First-principles data

According to transition-state theory on rev-vdW-DF2//r2SCAN+rVV10 (no better than guessing on published processes), the initial uptake of tricarbonyl(2,3-dimethylbutadiene)ruthenium with no inhibitor on Si(100)-(2×1), with one OH and one H on each dimer, and every OH on the same side of the row versus methylated amorphous SiO2 (a model of SiOCH), with 2.8 Si-CH3 and 1.4 OH per nm² (precursor partial pressure 10 Pa) (remark: this method missed its lab check on sticking probabilities; first steps on ideal surfaces, not a film's selectivity; one patch of a glass that a learned potential made; the limits are for a further step that takes 1 s or no time; the slab may have a lower form; this approach missed its lab check on selectivity; uptake on SiOCH may be too low) has a lower limit of log10 of the uptake rate on hydroxylated Si over that on SiOCH (150 °C) of -2.8, a lower limit of log10 of the uptake rate on hydroxylated Si over that on SiOCH (250 °C) of -3.6, a lower limit of log10 of the uptake rate on hydroxylated Si over that on SiOCH (350 °C) of -2.7, a upper limit of log10 of the uptake rate on hydroxylated Si over that on SiOCH (150 °C) of -0.8, a upper limit of log10 of the uptake rate on hydroxylated Si over that on SiOCH (250 °C) of 1.7 and a upper limit of log10 of the uptake rate on hydroxylated Si over that on SiOCH (350 °C) of 1.9.